Computed values

crystal  symmetry  case  method  remark  result
iridium  No. 225  uniaxial tension along [111] superimposed on a constant hydrostatic pressure of 8 GPa, other stress components relaxed, stress and strain relative to the hydrostatic state  r2SCAN  past the first instability in r2SCAN  smallest Christoffel matrix eigenvalue ρv² over all directions at 10% tensile strain 89.4 GPa; smallest Christoffel matrix eigenvalue ρv² over all directions at 15% tensile strain 15.0 GPa
alumina  No. 167  corundum prototype, shear system (11-20)[1-100], all other strains free to relax  r2SCAN  -  minimum eigenvalue of the acoustic tensor at 10.5% shear strain 81.0 GPa; minimum eigenvalue of the acoustic tensor at 14% shear strain 44.8 GPa
ruthenium aluminide  No. 221  (111) biaxial tension, equal in-plane strains, zero out-of-plane normal stress  r2SCAN  run without spin, though a magnetic state lies lower at the highest stress; past the first instability in r2SCAN  smallest elastic wave modulus when biaxially strained by 10% 37.6 GPa; smallest elastic wave modulus when biaxially strained by 16% 0.8 GPa
zirconium nitride  No. 225  fully relaxed (001)[110] shear deformation  r2SCAN  -  minimum eigenvalue of the acoustic tensor at 24.5% shear strain 42.2 GPa
titanium nitride  No. 225  fully relaxed (001)[110] shear deformation  r2SCAN  -  minimum eigenvalue of the acoustic tensor at 24.5% shear strain 32.4 GPa
silicon  No. 227  uniaxial tension along [100] superimposed on a constant hydrostatic pressure of 8 GPa, other stress components relaxed, stress and strain relative to the hydrostatic state  r2SCAN  -  smallest Christoffel matrix eigenvalue ρv² over all directions at 15% tensile strain 12.4 GPa; smallest Christoffel matrix eigenvalue ρv² over all directions at 20% tensile strain 1.1 GPa
AlN  P63mc  wurtzite structure, in tension along [2-1-13], other stresses relaxed  r2SCAN  -  smallest Christoffel matrix eigenvalue ρv² over all directions at 22.5% tensile strain 15.3 GPa
nickel monoaluminide  No. 221  fully relaxed (123)[11-1] shear deformation  r2SCAN  -  minimum eigenvalue of the acoustic tensor at 24.5% shear strain 8.2 GPa
Al3Sc  Pm-3m  L12 structure, in shear on (111) along [11-2], other stresses relaxed  r2SCAN  -  minimum eigenvalue of the acoustic tensor at 17.5% shear strain 11.3 GPa
silicon nitride  No. 176  β-Si3N4 type, under purely uniaxial compressive stress along [10-10]  r2SCAN  -  effective elastic modulus of the slowest sound wave at a compressive strain of 12% 33.8 GPa
lithium tantalate  No. 161  LiNbO3-type crystal, 1D strain normal to (10-10), transverse cell dimensions held constant  r2SCAN  -  smallest Christoffel matrix eigenvalue ρv² over all directions at 7.5% tensile strain 25.6 GPa
zirconium diboride  No. 191  structure type AlB2, shear plane (11-22), shear direction [-1-123], other σ_ij = 0  r2SCAN  -  minimum eigenvalue of the acoustic tensor at 28% shear strain 34.8 GPa